Calculated properties

Formula  Symmetry  Case  Functional  Remark  Result
ordered Cs1.5K0.5AuP  Pm  -  HSE06  doubtful  me* 0.39 m_e
SnSe  P3m1  (0001) in-plane biaxial strain of +1.2%  r2SCAN+rVV10  -  density of states within about 0.2 eV of the Fermi energy 0.038 states/eV per atom; E_strain 1.469 meV per atom; mean biaxial stress (tension positive) 0.640 GPa
WMo2  P-1  -  MACE-MPA-0 (machine-learned potential)  without LO-TO splitting  maximum zone-center phonon frequency (no LO-TO splitting) 240 cm-1
PtZn2Au  P4/mmm  -  WC  -  calculated Eg 0.0 eV
ordered TiTa0.5Nb0.5C2  P2/m  -  PBEsol  -  enthalpy of formation -0.8 eV atom⁻¹
ordered LiSnBr0.5Cl2.5  P1  -  HSE06  -  ρ 3.102 g/cm3; average nearest-neighbor distance 2.518 Å; a 6.933 Å; cell length b 7.182 Å; c 7.301 Å; mean distance between the tin site and the 6 closest atoms 3.000 Å
Fr3CsPt2H4  Amm2  -1.5% biaxial strain in the (100) plane  PBEsol  -  volume per atom 25 Å³ per atom
Fr2CaH4  I4/mmm  -  SOGGA  -  enthalpy of formation -0.3 eV atom⁻¹